DFT results

[HSE12] Ga3RhSc3Si2 [P31m]: DOS within ~0.4 eV of EF = 0.214 states/eV per atom
[DFT-PBEsol] Mg3Pd2PtY3 [P31m], neutral Mg_Pd center, 54-atom host supercell: DOS within ~0.4 eV of EF = 0.737 states/eV per atom
[DFT-HSE06] C5Hf2Nb2Ti [R3m], neutral V_Hf center (site 1 of 2), 40-atom host supercell: DOS within ~0.4 eV of EF = 0.190 states/eV per atom
[v2-sregTM] Pt2Si [P-62m]: DOS within ~0.4 eV of EF = 0.210 states/eV per atom
[vdW-DF-cx] AgCa2MgSr2 [P-1]: DOS within ~0.4 eV of EF = 0.925 states/eV per atom
[r2SCAN+SOC] S2Sc4Se [R-3m], neutral V_Sc center (3-fold site), 28-atom host supercell: DOS within ~0.4 eV of EF = 0.624 states/eV per atom
[vdW-DF-cx] Ag2AsS3 [Cm], Cl_S center (next to 2 Ag and 2 As), sublattice concentration 1/15: DOS within ~0.4 eV of EF = 0.019 states/eV per atom
[DFT-PBEsol] CaNi3Si2 [P6/mmm], neutral N_i center, 36-atom host supercell: DOS within ~0.4 eV of EF = 0.512 states/eV per atom
[SOGGA11] Cu2GaLaSn [P4/nmm]: DOS within ~0.4 eV of EF = 0.449 states/eV per atom
[DFT-PBEsol] Ge3La4 [I-43d] (remark: doubtful): DOS within ~0.4 eV of EF = 0.598 states/eV per atom
[DFT-HSE06] AlMn [Pmma]: DOS within ~0.4 eV of EF = 0.419 states/eV per atom, spin polarization ratio near the Fermi energy = -39.75 %, maximum local spin moment = 3.571 μB [experiment: AlMn (τ, P4/mmm): ordered moment 1.94 μB (for Mn)]
[DFT-PBEsol] Ca3NZn [Pm-3m], S_N center, sublattice concentration 1/8: DOS within ~0.4 eV of EF = 0.668 states/eV per atom
[r2SCAN-L] Cu3Pt [Fmmm]: DOS within ~0.4 eV of EF = 0.382 states/eV per atom
[v2-sregTM] B2 AlCo, B_Al center, 3.12% B doping (remark: doubtful: the k-mesh, or the interpolation on it, may be too coarse): DOS within ~0.4 eV of EF = 0.454 states/eV per atom
[r2SCAN+SOC] Pd2Si [P31m], Ga_Si center (site 2 of 2), sublattice concentration 1/9: DOS within ~0.4 eV of EF = 0.246 states/eV per atom
[DFT-HSE06] GeLa2Rh3 [R-3m], neutral La_Rh center, 24-atom host supercell: DOS within ~0.4 eV of EF = 0.432 states/eV per atom
[DFT-HSE06] Ba4O6Rh [I4/mmm]: DOS within ~0.4 eV of EF = 0.277 states/eV per atom
[DFT-r2SCAN] Cs2Lu2Bi2S [I4/mmm], neutral S vacancy, 35-atom cell: DOS within ~0.4 eV of EF = 0.307 states/eV per atom
[DFT-PBEsol] RuPd7 [Fm-3m], Mn substituting for Ru, 1 in 4: DOS within ~0.4 eV of EF = 1.531 states/eV per atom, spin polarization ratio near the Fermi energy = -0.87 %, maximum local spin moment = 3.912 μB
[AM05] Fe3Ni4PdPt4 [Pm]: DOS within ~0.4 eV of EF = 1.007 states/eV per atom, spin polarization ratio near the Fermi energy = -53.34 %, maximum local spin moment = 3.059 μB
[rVV10] InSb5Te9 [P1]: DOS within ~0.4 eV of EF = 0.244 states/eV per atom
[r2SCAN+SOC] ClLa5Sn3 [P63/mcm], Br_Cl center, sublattice concentration 1/4: DOS within ~0.4 eV of EF = 0.750 states/eV per atom
[DFT-PBEsol] PtSi2Zr2 [P4/mbm], Cu_Pt center, sublattice concentration 1/6: DOS within ~0.4 eV of EF = 0.440 states/eV per atom
[DFT (LDA)] A15 Mo3Ge [Pm-3n], Bi substituting for Mo, 1 in 24: DOS within ~0.4 eV of EF = 0.553 states/eV per atom